Calculated properties

With RPBE, we obtain for Cu diffusion along the coincidence interface of Rh(111) with Ti-terminated TiN(111) (matched at 16:13 surface cells, rotated by 13.9°, TiN strained by -0.4% and -0.4%) (remark: the same calculation in r2SCAN missed its lab check; an idealized interface) an energy of the substitutional Cu above the most stable state of Cu there of 0.00 eV.